Computed values

When CrHfTe<sub>4</sub> in P2/m, no. 10 is calculated with r²SCAN+rVV10 (remark: the magnetic order is undecided), the largest site-resolved magnetic moment is 3.03 μB, the net magnetization is 0.18 T, the spin polarization ratio at the Fermi energy (absolute value) is 36 % and the energy by which FM order is favored over the best competing order is 1 meV per magnetic atom.

When Mn2TiO6 in Pc is calculated with r²SCAN, the largest site-resolved magnetic moment is 2.40 μB, the net magnetization is 0.00 T and the energy by which FM order is favored over the best competing order is -26 meV per magnetic atom.

When OsNbO<sub>4</sub> in I4<sub>1</sub>/a, no. 88 is calculated with r²SCAN, the largest site-resolved magnetic moment is 0.34 μB, the net magnetization is 0.00 T, the spin polarization ratio at the Fermi energy (absolute value) is 0.00 % and the energy by which FM order is favored over the best competing order is -32 meV per magnetic atom.

We ran HSE06 on Cu<sub>2</sub>CrO<sub>5</sub> in I4<sub>1</sub>/a, no. 88 and found that its largest site-resolved magnetic moment is 0.72 μB, its net magnetization is 0.00 T and its energy by which FM order is favored over the best competing order is -5 meV per magnetic atom.